Formula, Space group, Case, experiment, Functional, Remark, Result
VMn₃Te₈, -, "Cr_Mn defect in a sheet, substituted fraction x = 1/9", -, r2SCAN+rVV10, doubtful: it includes the strain energy of another functional's geometry, energy of substitution 0.09 eV
TiMo2Ga2, P4/mbm, -, -, DFT-LDA, -, computed bandgap energy 0.00 eV
SrScPt2In, I-4m2, "neutral Pt vacancy, 25-atom cell", -, DFT (PBEsol), -, density of states within about 0.4 eV of the Fermi energy 0.680 states/eV per atom
Eu₂O₂S, P3̄m1, "Cuᵢ (q = 0) defect, 30-site supercell", -, HSE06 hybrid DFT, -, total spin magnetic moment of the cell 73 Bohr magnetons; largest single-site spin moment (m_max) 6.056 Bohr magnetons
Ge₃C, R3̄m, "(112̄0) surface, slab thickness = 7.3 Å", -, DFT (PBEsol), -, workfunction 4.50 eV
LaIrNi₂, R3m, -, -, rMS-RPBEl, doubtful: it includes the strain energy of another functional's geometry, E_form -0.33 eV/atom
Mg2Cd3S4Se, R3m, "(11-20) surface, 8.2 Å film", -, DFT-LDA, -, E_vac − E_CBM 3.98 eV
Sr₃Pt₄Zn₄, I4̄2m, "Ptᵢ (q = 0) defect, 33-site supercell", -, HSE06 hybrid DFT, -, density of states within about 0.4 eV of the Fermi energy 0.282 states/eV per atom
Ag₂In₂SeTe₃, C2, -, -, TM, -, E_form -0.20 eV/atom
chalcopyrite ZnSnAs2, I-42d, "Cu substituting for Sn, 1 in 10", undoped ZnSnAs2 (I-42d): band gap = 0.7 eV, HSE06 hybrid DFT, -, computed largest gap near EF 0.515 eV; computed HOMO-LUMO energy gap ΔEHL 0.000 eV
hexagonal lanthanum oxysulphide, -, "(112̄0) surface, slab thickness = 4.0 Å", -, r2SCAN meta-GGA, -, ionization potential (IP) 4.76 eV
Mn₃Si (trimanganese silicide), Fm3̄m, -, "ordered moment = 1.72 μB (DO3, for Mn, B site)", WC, doubtful, density of states within about 0.2 eV of the Fermi energy 1.012 states/eV per atom; average vF 1.827 10⁵ m/s; degree of spin polarisation around EF 67.24 %; largest single-site spin moment (m_max) 2.165 Bohr magnetons